PET-MAD-S 1.6 (machine-learned potential) predicts that KRbAs2F12 (P-1) has a formation energy of -2.67 eV atom⁻¹.